- Y10Ga3As3 (space group P-62m), neutral Ga-on-Y antisite (8-fold site), 32-atom cell, from the pure elements: r2SCAN-L (remark: doubtful: it includes the strain energy of another functional's geometry) ΔEf 0.81 eV
- Mg3Y3CuGe2 (space group P-62m, no. 189), (10-10) face, film 18.6 angstroms in thickness: DFT (r2SCAN) work function 3.01 eV
- Sc3GaO6 (space group Cmc21, no. 36), Cd dopant on a Ga site (Cd_Ga), substitution level 1/4: DFT (r2SCAN) lattice parameter a 8.297 Å, unit-cell edge length b 10.40 Å, unit-cell edge length c 5.182 Å, average of the 4 shortest interatomic distances from the doping site 2.111 Å, change in average atomic volume 1.260 %
- Pt3Se4Te2, vanadium dopant on a Pt site (next to 3 Se and 3 Te) in a sheet, substitution level 1/9: DFT (r2SCAN) lattice parameter a 3.782 Å, unit-cell edge length b 19.60 Å, separation of the outermost nuclei along the surface normal 2.928 Å, average of the 6 shortest interatomic distances from the doping site 2.647 Å, relative change in area per atom -1.173 %
- VMo7 (space group R-3m), neutral V vacancy, 32-atom cell, V-rich: hybrid DFT (HSE06) (remark: doubtful: it includes the strain energy of another functional's geometry) ΔEf 4.39 eV
- AgZnIn (space group P3m1), neutral In vacancy, 27-atom cell: DFT (r2SCAN) (remark: doubtful) density of electronic states g(E) within roughly 0.4 eV on either side of the Fermi level 0.316 states/eV per atom
- BaSrRu2O6 (space group I-42m), Nb substituting for Ru, 1 in 6: DFT (PBEsol) ΔE_sub -6.67 eV
- Y2VO5 (space group C2/c, no. 15): revM06 theoretical ε(lowest unoccupied) − ε(highest occupied) 5.404 eV, largest local magnetic moment (spin contribution) 0.973 μ_B
- PdAu2Sn4 (space group C2/m), (010) surface, 6.3 Å film: HSE12s density of electronic states g(E) within roughly 0.2 eV on either side of the Fermi level 0.346 states/eV per atom
- CuAl4 (space group R-3m), (10-11) surface, 12.1 Å film: DFT (PBEsol) density of electronic states g(E) within roughly 0.2 eV on either side of the Fermi level 0.347 states/eV per atom
- TiMo3Te8 (space group Pmm2, no. 25): vdW-DF3-opt2 density of electronic states g(E) within roughly 0.4 eV on either side of the Fermi level 0.469 states/eV per atom
- ordered GaAs0.625Sb0.375 (space group Pmm2, no. 25), Te dopant on an As site (Te_As) (site 1 of 4), substitution level 1/10: r2SCAN+SOC theoretical ε(lowest unoccupied) − ε(highest occupied) 0.000 eV